First-principles data

According to MACE-MPA-0+D3(BJ) (machine-learned potential), HfZr3O8 in P-4m2 (+1.5% biaxial strain in the (001) plane) has an energy relative to the unstrained cell of 8.463 meV/atom and a mean in-plane stress, positive in tension of 7.751 GPa.
According to MACE-MPA-0 (machine-learned potential), ReRu9 in P-6m2 (+0.5% biaxial strain in the (0001) plane) has an energy relative to the unstrained cell of 1.584 meV/atom and a mean in-plane stress, positive in tension of 3.585 GPa.
According to PBE+D3(BJ), gamma-GaSe in R3m (ε_biax = +1.6% in the (0001) plane) has an energy relative to the unstrained cell of 3.844 meV/atom and a mean in-plane stress, positive in tension of 1.654 GPa.
According to RPBE, CoNi2Si6 in Immm (-0.75% biaxial strain in the (001) plane) (remark: doubtful: it includes the strain energy of another functional's geometry) has an energy relative to the unstrained cell of 8.528 meV/atom.
According to GGA-PBE, ordered Ga₀.₅Al₀.₅Sb₀.₇₅P₀.₂₅ in P3m1 (ε_biax = -1.5% in the (0001) plane) (remark: doubtful: it includes the strain energy of another functional's geometry) has an energy relative to the unstrained cell of 12.86 meV/atom.
At the PBEsol+D3 level, ilmenite SnCdO₃ in R3̄ (ε_biax = -1.5% in the (0001) plane) shows an energy relative to the unstrained cell of 5.410 meV/atom and a mean in-plane stress, positive in tension of -4.454 GPa.
At the GGA-PBEsol level, cubic double perovskite WMgBa₂O₆ (ε_biax = +1.6% in the (001) plane) shows an energy relative to the unstrained cell of 4.443 meV/atom and a mean in-plane stress, positive in tension of 3.522 GPa.
According to PET-OMat-S (machine-learned potential), β-Ge₃N₄ in P6₃/m (ε_biax = -1% in the (0001) plane) has an energy relative to the unstrained cell of 3.135 meV/atom and a mean in-plane stress, positive in tension of -4.006 GPa.